r2SCAN run on C54 titanium disilicide, lead substituting for silicon, 1 in 24 finished: substitution energy = 2.48 eV